amorphous InGaZnO4 (cooled at 270 K/ps), O atom (of those within 4 Å) whose 1s level changes most at an O vacancy (charge 0)
functional: LAK ΔSCF on r2SCAN geometries
remark: not checked against measurements; a learned potential made the glass; some sites may ionize in a larger cell; some sites aren't minima in HSE06; some sites include a lasting rearrangement of the glass
relative O 1s binding energy (O mean in the defect-free film set to zero), mean across the 3 sites with 2 In + 2 Zn coordination: -0.40 eV
mean O 1s core-level binding-energy shift over the 4 sites bonded to 3 In (relative to the O mean in the defect-free film): -0.78 eV
O 1s ⟨ΔEb⟩ over the 3 sites with bonds to 1 In, 1 Ga and 1 Zn (zero at the mean O binding energy of the film without defects): 0.17 eV